reaction Ir(EtCp)(cod)(g) + 15 NH3(g) → Ir(s) + 15 HCN(g) + 51/2 H2(g), cod: 1,5-cyclooctadiene by ωB97M(2) with measured sublimation enthalpies (remark: the same calculation in ωB97M-V missed its lab check) => change in enthalpy on reaction, ΔH, at 298 K 27.64 eV
unsupported (111) nanosheet comprising 8 cationic layers of c-HfO2 (Fm-3m), clean surface, symmetry-constrained by r²SCAN+rVV10 (remark: not checked against measurements; keeps its phase only while its symmetry is held) => interlayer spacing between cation layers 1 and 2 (numbered from the surface, averaged over both faces) 2.866 Å, interlayer spacing between cation layers 2 and 3 (numbered from the surface, averaged over both faces) 2.923 Å, interlayer spacing between cation layers 3 and 4 (numbered from the surface, averaged over both faces) 2.912 Å, interlayer spacing between cation layers 4 and 5 (numbered from the surface, averaged over both faces) 2.915 Å
gas-phase dissociative electron attachment e⁻ + PGMEA → CH3OCH2CHCH3 + OAc⁻, parent molecule: 1-methoxy-2-propyl acetate by ωB97M-V//ωB97X-D3(BJ) (remark: not checked against measurements) => thermochemical threshold at 0 K 0.65 eV
gas-phase dissociative ionization e⁻ + WOCl4(SMe2) → WOCl3(SMe2) + Cl⁺ + 2 e⁻ by r²SCAN-D4//ωB97X-D3(BJ) (remark: not checked against measurements) => thermochemical threshold at 0 K 15.63 eV
bare Mo(110), reaction MoCl5 → MoCl4* + Cl* at a full inhibitor layer of methanesulfonic acid (bound by MeSO3H → CH3SO3* + ½ H2; 5.9 per nm²), less one molecule per cell,, 1.54 nm² cell, gas at 10 Pa by transition-state theory on optB88-vdW//r²SCAN+rVV10 (remark: not checked against measurements; a higher saddle may lie on the way; an unconfirmed saddle; each molecule is taken to wait as the bound ion; the adsorbed precursor is ionized, so this holds only at about one per cell; the reference layer relaxed to a lower form; with estimated vibrations) => lg(k/s⁻¹) for the reaction starting from the adsorbed state, 400 °C -5.1
Co (0001), bare, reaction AlMe2(OiPr) → AlCH3* + CH3* + C3H7O* (in which further bonds part too; AlMe2(OiPr) = isopropoxodimethylaluminium), 0.84 nm² surface unit cell by optB88-vdW//r²SCAN+rVV10 (remark: r2SCAN+rVV10 missed its lab check on barriers; a higher saddle may lie on the way; a lower path may exist; other bonds change too) => activation energy from the adsorbed state 0.90 eV, apparent activation energy relative to the separated reactants -0.79 eV, max ΔE‡ from a minimum on the path 0.94 eV
La/Nb co-substituted Pca2₁ HfO2 (La on 6.25% of cation sites, Nb on 6.25% of cation sites), (001) film, εxx = εyy = 0%, single SQS cell (Hf28La2Nb2O64) by r2SCAN (remark: not checked against measurements) => lattice parameter a 5.276 Å, b-axis lattice parameter 5.070 Å, unit-cell dimension along the c axis 5.097 Å
elementary step *CNH → *CN + *H on tetragonal-phase MoSi2(110) with mixed Mo/Si termination by RPBE//rev-vdW-DF2 => barrier height from the adsorbed reactant to the transition state 1.13 eV